Simulation summary

- ring opening of adsorbed cyclo[SiSiSi] to adsorbed SiSiSi on Ru(10-15): harmonic transition-state theory on RPBE//rev-vdW-DF2 (remark: an adsorbate's atoms are at most weakly bonded to each other) base-10 logarithm of the forward reaction rate constant in s⁻¹ at 200 °C 2.2, base-10 logarithm of the forward reaction rate constant in s⁻¹ at 300 °C 4.1, base-10 logarithm of the forward reaction rate constant in s⁻¹ at 400 °C 5.4, decadic logarithm of the backward rate coefficient in s⁻¹ at 300 °C -3.1
- W(OH)Cl4 + H → WCl4 + H2O reaction with all species adsorbed on W(110): harmonic transition-state theory on optB88-vdW//rev-vdW-DF2 (remark: the same calculation in rev-vdW-DF2 missed its lab check on barriers; only an estimate, as no saddle converged) lg(k_f/s⁻¹) at 200 °C, site-normalised, unit coverages -0.4, lg(k_f/s⁻¹) at 300 °C, site-normalised, unit coverages 2.2, lg(k_f/s⁻¹) at 400 °C, site-normalised, unit coverages 4.1, log10 of the reverse rate constant in s⁻¹ at 300 °C, per site at unit coverages 8.7
- the reaction BHCl2* → BHCl* + Cl* on Mo(321): harmonic transition-state theory on optB88-vdW//rev-vdW-DF2 (remark: the same calculation in rev-vdW-DF2 missed its lab check on barriers) base-10 logarithm of the forward reaction rate constant in s⁻¹ at 200 °C 12.5, base-10 logarithm of the forward reaction rate constant in s⁻¹ at 300 °C 12.6, base-10 logarithm of the forward reaction rate constant in s⁻¹ at 400 °C 12.6, log10 of the reverse rate constant in s⁻¹ at 300 °C, per site at unit coverages 0.2, log₁₀ of the surface reaction probability per collision from the gas phase at 300 °C 0.0
- SiBr2N(CH3)2* → N(CH3)2* + SiBr2* on the Si-terminated C49-TiSi2(021) surface (a < c < b): harmonic transition-state theory on rev-vdW-DF2 (remark: this method missed its lab check on barriers) base-10 logarithm of the forward reaction rate constant in s⁻¹ at 200 °C 9.5, base-10 logarithm of the forward reaction rate constant in s⁻¹ at 300 °C 10.1, base-10 logarithm of the forward reaction rate constant in s⁻¹ at 400 °C 10.6, log10 of the reverse rate constant in s⁻¹ at 300 °C, per site at unit coverages 7.1
- loss of one N(CH3)2 ligand from Al(N(CH3)2)3Br* to form Al(N(CH3)2)2Br* + N(CH3)2* on the Al-terminated Al3Ti(110) facet: harmonic transition-state theory on r2SCAN+rVV10//rev-vdW-DF2 (remark: the same calculation in rev-vdW-DF2 missed its lab check on barriers) base-10 logarithm of the forward reaction rate constant in s⁻¹ at 200 °C 8.5, base-10 logarithm of the forward reaction rate constant in s⁻¹ at 300 °C 9.3, base-10 logarithm of the forward reaction rate constant in s⁻¹ at 400 °C 9.9, log10 of the reverse rate constant in s⁻¹ at 300 °C, per site at unit coverages -0.7
- SiF3* dissociation to SiF2* + F* over the hexagonal MoSi2(10-11) surface with Si termination: harmonic transition-state theory on optB88-vdW//rev-vdW-DF2 (remark: the same calculation in rev-vdW-DF2 missed its lab check on barriers) base-10 logarithm of the forward reaction rate constant in s⁻¹ at 200 °C 11.5, base-10 logarithm of the forward reaction rate constant in s⁻¹ at 300 °C 11.6, base-10 logarithm of the forward reaction rate constant in s⁻¹ at 400 °C 11.7, log10 of the reverse rate constant in s⁻¹ at 300 °C, per site at unit coverages 11.1
- reaction Rh(C2H4)(Cp)* → Rh(Cp)* + C2H4* on Al/Rh-terminated RhAl(110): harmonic transition-state theory on RPBE//rev-vdW-DF2 (remark: no saddle, as the path falls straight to the products) base-10 logarithm of the forward reaction rate constant in s⁻¹ at 200 °C 9.7, base-10 logarithm of the forward reaction rate constant in s⁻¹ at 300 °C 10.4, base-10 logarithm of the forward reaction rate constant in s⁻¹ at 400 °C 10.8, log10 of the reverse rate constant in s⁻¹ at 300 °C, per site at unit coverages 1.2
- the reaction Al(CH3)2ClI* + TaI4* → Ta(CH3)I4* + Al(CH3)ClI* on Al-terminated Al3Ta(110): harmonic transition-state theory on optB88-vdW//rev-vdW-DF2 (remark: the same calculation in rev-vdW-DF2 missed its lab check on barriers; only an estimate, as no saddle converged) lg(k_f/s⁻¹) at 200 °C, site-normalised, unit coverages -9.4, lg(k_f/s⁻¹) at 300 °C, site-normalised, unit coverages -5.7, lg(k_f/s⁻¹) at 400 °C, site-normalised, unit coverages -3.1, log10 of the reverse rate constant in s⁻¹ at 300 °C, per site at unit coverages 1.5
- CH2NH2(ads) → CH2NH(ads) + H(ads) on the Ir(111) surface: harmonic transition-state theory on r2SCAN+rVV10//rev-vdW-DF2 (remark: the same calculation in rev-vdW-DF2 missed its lab check on barriers) base-10 logarithm of the forward reaction rate constant in s⁻¹ at 200 °C 0.9, base-10 logarithm of the forward reaction rate constant in s⁻¹ at 300 °C 3.1, base-10 logarithm of the forward reaction rate constant in s⁻¹ at 400 °C 4.6, log10 of the reverse rate constant in s⁻¹ at 300 °C, per site at unit coverages 2.9
- COOH* dissociation into CO* and OH* on Co(0001): harmonic transition-state theory on r2SCAN+rVV10//rev-vdW-DF2 (remark: the same calculation in rev-vdW-DF2 missed its lab check on barriers; the saddle is mainly another motion than the bond's breaking) base-10 logarithm of the forward reaction rate constant in s⁻¹ at 200 °C 8.6, base-10 logarithm of the forward reaction rate constant in s⁻¹ at 300 °C 9.4, base-10 logarithm of the forward reaction rate constant in s⁻¹ at 400 °C 9.9, log10 of the reverse rate constant in s⁻¹ at 300 °C, per site at unit coverages -1.0
- C2H4(ads) → 2 CH2(ads) on Rh(211): harmonic transition-state theory on RPBE//rev-vdW-DF2 base-10 logarithm of the forward reaction rate constant in s⁻¹ at 200 °C 1.8, base-10 logarithm of the forward reaction rate constant in s⁻¹ at 300 °C 3.8, base-10 logarithm of the forward reaction rate constant in s⁻¹ at 400 °C 5.2, log10 of the reverse rate constant in s⁻¹ at 300 °C, per site at unit coverages 4.9, log₁₀ of the surface reaction probability per collision from the gas phase at 300 °C -4.7
- reaction SiF* + H* → HF* + Si* on Ni/Si-terminated NiSi(010) (axes b < a < c): harmonic transition-state theory on optB88-vdW//rev-vdW-DF2 (remark: the same calculation in rev-vdW-DF2 missed its lab check on barriers) lg(k_f/s⁻¹) at 200 °C, site-normalised, unit coverages -11.1, lg(k_f/s⁻¹) at 300 °C, site-normalised, unit coverages -6.9, lg(k_f/s⁻¹) at 400 °C, site-normalised, unit coverages -3.9, log10 of the reverse rate constant in s⁻¹ at 300 °C, per site at unit coverages 8.7